Calculated properties

r2SCAN+rVV10//rev-vdW-DF2 gives the reaction Ru(EtCp)(dmpd)* → Ru(CH3C(CH)CHC(CH2)CH3)(EtCp)* + H* on Ru(0001) precovered with 5.0 O per nm² (1.59 nm² cell, dmpd: 2,4-dimethylpentadienyl) (remark: the same calculation in rev-vdW-DF2 missed its lab check on clean surfaces' barriers; any barrier to entering the layer is left out) an apparent activation barrier, referenced to the gas-phase reactant of -1.40 eV. LAK ΔSCF on r2SCAN geometries gives an added F atom (bonded to 1 Zr at 2.24 Å and 3 Ti at 2.26 to 2.42 Å; 1.3 Å outside the electrode's outer plane that the polarization points away from) at F on O's site (1.3 Å outside the electrode's outer plane that the polarization points away from) in a stack of TiN(111)/orthorhombic Hf₀.₅Zr₀.₅O₂/TiN(111) stack with 5.6 additional O atoms per nm² (remark: atoms' shifts narrowly missed their lab check; one small model of the interface; the oxide has a head-to-head domain wall; the oxide's binding energies are probably too high) a F 1s CEBE (zero at EF, scale calibrated to one measured line) of 687.07 eV. PBE0-D3(BJ)//ωB97X-D3(BJ) gives H⁻ formation from gaseous TaHCl by electron-induced ion-pair dissociation, leaving TaCl⁺ (remark: not checked against measurements; a ground state's spin is unsure) a 0 K thermochemical limit for the reaction of 9.70 eV. DD-PBE0 predicts that substitutional N at the O site in amorphous Ga₂O₃ (on a threefold-coordinated O site with Ga neighbors at 1.82, 1.84 and 1.89 Å in the pristine host) (remark: a learned potential made the glass; not checked against measurements, and a related check on crystals missed; one site in one model) has an incorporation energy of ½N₂ into the O vacancy (initial charge 0, final charge -1, Fermi energy at the CBM, negative if exothermic) of -1.49 eV and an incorporation energy of ½N₂ into the O vacancy (initial charge +2, final charge -1, Fermi energy at the CBM, negative if exothermic) of -3.78 eV. r2SCAN+rVV10 gives orthorhombic Pca2_1 ZrO₂ with La and Ge on 12.5% and 6.25% of the cation sites and compensating V_O on 3.12% of the O sites (zero pressure, one Zr₂₆La₄Ge₂O₆₂ SQS) (remark: the polar phase is strongly distorted; a more distorted form of the stress-free polar phase is lower) an average low-frequency dielectric constant at constant strain of 26.8, a static dielectric constant along the long a axis at fixed strain of 22.4, an ε22(0), electronic plus ionic, at fixed strain of 27.8 and a polar-axis (c) static dielectric constant, strain-clamped of 30.2. optB88-vdW//rev-vdW-DF2 gives the reaction Al(CH2CHCH2)(N(CH3)2)2* → Al(CH2CHCH2)(N(CH3)2)* + N(CH3)2* on Al/Ir-terminated IrAl(110) (remark: the same calculation in rev-vdW-DF2 missed its lab check) a transition-state energy relative to the adsorbed reactant of 1.03 eV and an apparent activation barrier, referenced to the gas-phase reactant of -2.65 eV. DD-RSH-CAM gives the point defect Feᵢ in B-ditantalum pentoxide (remark: a lower state may be missing; this method missed its lab check on levels) a photoluminescence linewidth at room temperature for recombination of a valence-band hole with the defect in charge state +2 of 0.73 eV. transition-state theory on r2SCAN+rVV10 gives the reaction Si(nPr)(OMe)3 → SiC5H13O2* + CH2O* + H* (in which further bonds part too; Si(nPr)(OMe)3 = trimethoxy(propyl)silane) on Mo (110), bare (A = 1.12 nm², P = 10 Pa) (remark: this method missed its lab check on sticking probabilities; other bonds change too; the adsorbed molecule has a nearly broken bond; with estimated vibrations) a log10(net TOF / s⁻¹) at 150 °C, without competing reactions of 4.3, a log10(net TOF / s⁻¹) at 250 °C, without competing reactions of 4.3, a log10(net TOF / s⁻¹) at 350 °C, without competing reactions of 4.2 and a log10(net TOF / s⁻¹) at 450 °C, without competing reactions of 4.2.